Calculated properties

compound, space group, case, theory, remark, ⁶⁹Ga isotropic hyperfine coupling [MHz], Ga-69 dipolar hyperfine constant A_dip (A∥ = A_iso + 2A_dip) [MHz]
wurtzite gallium nitride, #186, "V_Ga–Si_Ga complex, charge 0, spin 1, about C1 symmetry, nucleus: Ga with 4 N at 1.93 to 1.95 Å, 3.89 Å from the atom with the most spin", r2SCAN on HSE06 geometries, the ground state is unsure; the isotropic part lacks core polarization; in a test radical the isotropic part was over 25% off the all-electron value, -49.6, 1.66
beta-Ga2O3, C2/m, "Cr on Ga's site, charge 0, spin 3/2, on the Ga site with 6 O at a mean 2.00 Å, about Cs symmetry, nucleus: Ga with 4 O at 1.83 to 1.87 Å, 3.41 Å from the atom with the most spin, mean of 2 alike", r2SCAN on HSE06 geometries, the isotropic part lacks core polarization; in a test radical the isotropic part was over 25% off the all-electron value, 8.30, 0.65
IGZO, #10, "V_Zn–Mg_Zn complex, Ga and Zn ordered in rows, charge -1, spin 1/2, about C1 symmetry, nucleus: Ga with 4 O at 1.82 to 1.89 Å, 2.39 Å from the atom with the most spin", r2SCAN on HSE06 geometries, this charge is never the stable one; the isotropic part lacks core polarization; in a test radical the isotropic part was over 25% off the all-electron value, -54.2, 0.99